r2SCAN+rVV10 gives the etch step (*Si)GeF3 + HF(g) + H2O(g) → *SiH + GeF4(g) + H2O(g) (HF breaking the last Ge-Si back bond, with H2O as the proton's relay; once the site has reacted with 2 HF) on Si0.5Ge0.5(100)-(2×1), with one H on each dimer atom (at the Ge that starts bonded to F at 1.73, F at 1.75, F at 1.75 and Si at 2.39 Å, whose 2.39 Å bond breaks, 1.22 nm² cell) (remark: its k-points omit Γ, so the gap may be too wide; may include the relief of strain in an etched pit; one random arrangement of the alloy) a calculated thin-slab band gap including surface states after the reaction step and removal of any gaseous product of 1.83 eV. HSE06-D3(BJ)//r2SCAN+rVV10 predicts that the reaction Ga-O-H* + SiH3(NiPr2) → Ga-O-SiH3* + HNiPr2 (next cycle's ligand exchange; following O-H* + GaMe3 → O-GaMe2* + CH4 and then O-GaMe2* + H2O → O-GaMe(OH)* + CH4 and then O-GaMe(OH)* + H2O → O-Ga(OH)2* + CH4; the grafted Ga is bonded to one O and one OH of the surface) on α-cristobalite SiO2(101) with 4.9 single silanols per nm² (1.63 nm² cell) (remark: the reference surface relaxed to a lower form; the starting fragment isn't quite the equation's) has a calculated thin-slab band gap with surface states for the starting surface of 7.07 eV, a highest occupied level of the slab relative to the vacuum level before the reaction of -8.57 eV, a vacuum-aligned lowest empty level of the slab before the surface reaction of -1.50 eV, a calculated thin-slab band gap including surface states after the reaction and removal of any gaseous product of 6.53 eV, a top of the slab's occupied states referenced to vacuum after the step once any gaseous product has left of -8.12 eV and a post-reaction slab LUMO (vs. vacuum, any volatile product removed) of -1.59 eV. HSE06-D3(BJ)//r2SCAN+rVV10 gives the reaction SnCl2(g) + H* → SnHCl2* (insertion in a surface bond) at a surface Si atom on H:Si(111) surface (1.15 nm² cell) (remark: its k-points omit Γ, so the gap may be too wide) a calculated thin-slab band gap with surface states for the starting surface of 1.68 eV, a highest occupied level of the slab relative to the vacuum level before the reaction of -5.24 eV, a vacuum-aligned lowest empty level of the slab before the surface reaction of -3.56 eV, a calculated HOMO–LUMO gap of the thin slab at the TS (including surface states) of 1.62 eV and a calculated gap between the highest occupied and lowest unoccupied levels of the thin slab bearing the adsorbed products (surface states included) of 1.68 eV. HSE06-D3(BJ)//r2SCAN+rVV10 predicts that the etch step (*N)3Si(OH) + H2O(g) → (*N)2Si(OH)2 + *NH (H2O breaking the Si-N back bond, with a neighbouring group of the surface as the proton's relay) on β-Si3N4(10-10) surface with 4.5 NH2 groups and 4.5 NH groups per nm² (1.32 nm² cell) has a calculated electronic band gap of the thin slab prior to the step, with surface states included of 4.81 eV, a highest occupied level of the slab relative to the vacuum level before reaction of -5.63 eV, a LUMO level of the slab before the etch step (E_vac = 0) of -0.81 eV and a calculated gap between the highest occupied and lowest unoccupied levels of the thin slab with adsorbed products, including surface states of 4.90 eV. r2SCAN+rVV10 predicts that the etch step *AlF + *O + HF(g) + HF(g) → *AlF-F + *O-H + HF(g) (HF splitting its H-F bond over AlF and O, with a second HF as the proton's relay) on amorphous Al2O3 with 7.2 F per nm² (at a site with one Al that starts bonded to F at 1.78, O at 1.80, O at 1.88, O at 1.88 and O at 1.88 Å, 1.11 nm² cell) (remark: one patch of a glass that a learned potential made; one site of one small amorphous model; the surface is metastable, as it has a lower form) has a calculated electronic band gap of the thin slab prior to the step, with surface states included of 4.48 eV, a calculated HOMO–LUMO gap of the thin slab at the transition state, including surface states of 4.65 eV and a calculated thin-slab band gap including surface states after the reaction step and removal of any gaseous product of 4.69 eV. HSE06-D3(BJ)//r2SCAN+rVV10 predicts that the etch step (*Ge)2Ge(OH)2 + H2O(g) + NH3(g) → (*Ge)Ge(OH)3 + *GeH + NH3(g) (H2O breaking the Ge-Ge back bond, with NH3 as the proton's relay; once the site has reacted with 1 H2O) on H-terminated Ge(111) (one H per surface Ge atom) (1.25 nm² cell) (remark: its k-points omit Γ, so the gap may be too wide) has a calculated electronic band gap of the thin slab prior to the step, with surface states included of 1.88 eV, a highest occupied level of the slab relative to the vacuum level before reaction of -5.02 eV, a LUMO level of the slab before the etch step (E_vac = 0) of -3.14 eV, a calculated thin-slab band gap including surface states after the reaction step and removal of any gaseous product of 1.89 eV, a top of the slab's occupied states relative to vacuum at the end of the step, with any evolved gas removed of -4.93 eV and an E_LUMO of the reacted slab (E_vac = 0, any gas product removed) of -3.04 eV. HSE06-D3(BJ)//r2SCAN+rVV10 gives the etch step *Zr + *OH + HF(g) + NH3(g) → *Zr-F + H2O(g) + NH3(g) (HF turning OH into H2O, with NH3 as the proton's relay) on hydroxylated monoclinic ZrO2(-111), with 2.3 terminal OH, 2.3 bridging OH and 2.3 H2O per nm² (1.33 nm² cell) a calculated electronic band gap of the thin slab prior to the step, with surface states included of 5.58 eV, a highest occupied level of the slab relative to the vacuum level before reaction of -7.37 eV, a LUMO level of the slab before the etch step (E_vac = 0) of -1.79 eV, a calculated thin-slab band gap including surface states after the reaction step and removal of any gaseous product of 5.55 eV, a top of the slab's occupied states relative to vacuum at the end of the step, with any evolved gas removed of -7.33 eV and an E_LUMO of the reacted slab (E_vac = 0, any gas product removed) of -1.78 eV. r2SCAN+rVV10 gives the reaction CH3* + H* → CH4(g) (recombinative desorption) at two neighbouring top atoms (C-CH3 and C-H) on diamond(111) otherwise covered with H (0.88 nm² cell) (remark: its k-points omit Γ, so the gap may be too wide) a calculated thin-slab band gap with surface states for the starting surface of 3.36 eV, a calculated HOMO–LUMO gap of the thin slab at the TS (including surface states) of 1.86 eV and a calculated thin-slab band gap including surface states after the reaction and removal of any gaseous product of 2.10 eV.